Simulation summary

Tl$_{2}$Li$_{3}$I$_{5}$ (space group C2/m) was studied in GGA-PBEsol, where its low-frequency dielectric constant equals 15.0.
Within vdW-DF-cx, InCdF3 (space group Pm-3m) is found to have a lowest optical-branch frequency at the BZ center (negative for an imaginary mode) of -74.79 cm-1.
Within r²SCAN, Er$_{2}$BiTe (space group R-3m) (on the lattice of Y2BiTe) is found to have an average DOS within approximately ±0.2 eV of the Fermi level of 3.051 states/eV per atom, a mean Fermi speed of 0.659 10⁵ m/s, a spin polarization around the Fermi energy of -93.49 % and a maximum local spin moment of 2.632 μB.
CsRbIn$_{2}$I$_{4}$ (space group C2) was studied in r²SCAN, where its harmonic mean of the directional hole effective masses equals 0.628 m_e, its Γ-point frequency of the computational cell's topmost phonon branch equals 85.76 cm-1 and its ΔH$_{mix}$ relative to CsInI$_{2}$ (C2/c) and RbInI$_{2}$ (C2/c) equals 4.480 meV per atom.